Computed values

r2SCAN gives monoclinic cesium tellurate [C2/m] a mass density of 4.54 g/cm3, an energy relative to competing phases of 6 meV atom⁻¹ and a cohesive energy of 3.67 eV per atom.
PBEsol predicts that orthorhombic CrMoB [Fmmm] has a mass density of 8.23 g/cm3 and a total DOS at the Fermi energy of 0.93 per eV per atom.
r²SCAN+rVV10 gives cubic BiPbPt [F-43m] a mass density of 13.21 g/cm3, an energy relative to competing phases of 72 meV atom⁻¹, a cohesive energy of 4.10 eV per atom and a total DOS at the Fermi energy of 0.61 per eV per atom.
r²SCAN+rVV10 gives orthorhombic ZnCa$_{2}$N [Cmcm] a mass density of 3.31 g/cm3, an energy relative to competing phases of 67 meV atom⁻¹, a cohesive energy of 3.41 eV per atom and a total DOS at the Fermi energy of 0.36 per eV per atom.
r2SCAN gives orthorhombic rubidium metasilicate [Cmcm] a mass density of 3.72 g/cm3, an energy relative to competing phases of 28 meV atom⁻¹ and a cohesive energy of 4.92 eV per atom.
r²SCAN+rVV10 gives orthorhombic Cs$_{2}$TeSe$_{4}$ [Cmcm] a mass density of 4.82 g/cm3, an energy relative to competing phases of -14 meV atom⁻¹ and a cohesive energy of 2.90 eV per atom.
r2SCAN gives orthorhombic potassium formate [Cmcm] a mass density of 2.04 g/cm3, an energy relative to competing phases of 96 meV atom⁻¹ and a cohesive energy of 4.67 eV per atom.
As measured, InI (Cmcm) has a density of 5.32 g/cm³ and a cohesive energy of 2.35 eV per atom. r²SCAN+rVV10 predicts that cubic indium(I) iodide [Fm-3m] has a mass density of 4.93 g/cm3, an energy relative to competing phases of 62 meV atom⁻¹ and a cohesive energy of 2.51 eV per atom.
r2SCAN predicts that monoclinic SnCaSrO$_{4}$ [P2$_{1}$] has a mass density of 5.15 g/cm3, an energy relative to competing phases of 47 meV atom⁻¹ and a cohesive energy of 5.29 eV per atom.
r2SCAN gives rhombohedral PbTl$_{3}$Mg$_{3}$Na [R-3m] a mass density of 7.72 g/cm3, a cohesive energy of 1.99 eV per atom and a total DOS at the Fermi energy of 0.392 per eV per atom.
r²SCAN+rVV10 predicts that trigonal Rb$_{2}$KH$_{6}$B [P3m1] has a mass density of 2.09 g/cm3, an energy relative to competing phases of 26 meV atom⁻¹ and a cohesive energy of 2.66 eV per atom.
r2SCAN predicts that BaAlGe [P63/mmc] has a mass density of 4.62 g/cm3, an energy relative to competing phases of -26 meV atom⁻¹, a cohesive energy of 3.75 eV per atom and a total DOS at the Fermi energy of 0.45 per eV per atom.
r²SCAN+rVV10 gives monoclinic Nb$_{2}$B$_{2}$O$_{11}$C$_{2}$ [Cm] a mass density of 2.31 g/cm3, an energy relative to competing phases of 160 meV atom⁻¹ and a cohesive energy of 6.51 eV per atom.
r2SCAN predicts that orthorhombic Au$_{3}$Ca$_{2}$Sb [Pmm2] has a mass density of 9.43 g/cm3, an energy relative to competing phases of 47 meV atom⁻¹, a cohesive energy of 3.62 eV per atom and a total DOS at the Fermi energy of 0.35 per eV per atom.
PBEsol predicts that orthorhombic MoLiO$_{3}$ [Pnma] has a mass density of 4.91 g/cm3 and a total DOS at the Fermi energy of 0.29 per eV per atom.
r²SCAN+rVV10 gives cubic PbCaLi$_{2}$ [Fm-3m] a mass density of 5.14 g/cm3, an energy relative to competing phases of -43 meV atom⁻¹, a cohesive energy of 2.66 eV per atom and a total DOS at the Fermi energy of 0.02 per eV per atom.
r²SCAN+rVV10 gives tetragonal CuBa$_{2}$S$_{2}$Cl$_{2}$ [I4/mmm] a mass density of 4.40 g/cm3, an energy relative to competing phases of 38 meV atom⁻¹, a cohesive energy of 4.53 eV per atom and a total DOS at the Fermi energy of 0.16 per eV per atom.
r2SCAN gives trigonal Ga$_{2}$NbZr$_{3}$ [P-3m1] a mass density of 7.32 g/cm3, an energy relative to competing phases of 43 meV atom⁻¹, a cohesive energy of 5.34 eV per atom and a total DOS at the Fermi energy of 0.75 per eV per atom.
PBEsol gives rhombohedral Pd$_{3}$Ca$_{2}$Li [R-3m] a mass density of 6.20 g/cm3 and a total DOS at the Fermi energy of 0.40 per eV per atom.
r2SCAN predicts that AlVO4 [C2/m] has a mass density of 2.51 g/cm3, an energy relative to competing phases of 27 meV atom⁻¹ and a cohesive energy of 6.10 eV per atom.
r2SCAN predicts that tetragonal VSiP [P4/nmm] has a mass density of 4.61 g/cm3, an energy relative to competing phases of 78 meV atom⁻¹, a cohesive energy of 4.78 eV per atom and a total DOS at the Fermi energy of 0.16 per eV per atom.
r²SCAN+rVV10 gives orthorhombic RbSb$_{3}$Te$_{5}$ [Pnma] a mass density of 5.55 g/cm3, an energy relative to competing phases of -1 meV atom⁻¹ and a cohesive energy of 2.76 eV per atom.
r2SCAN gives orthorhombic ZnLiSbO$_{4}$ [Imma] a mass density of 5.58 g/cm3, an energy relative to competing phases of 33 meV atom⁻¹ and a cohesive energy of 4.18 eV per atom.
r2SCAN gives tetragonal Ni$_{3}$YKAs$_{3}$O [P4/nmm] a mass density of 5.59 g/cm3, an energy relative to competing phases of 19 meV atom⁻¹, a cohesive energy of 4.52 eV per atom and a total DOS at the Fermi energy of 0.47 per eV per atom.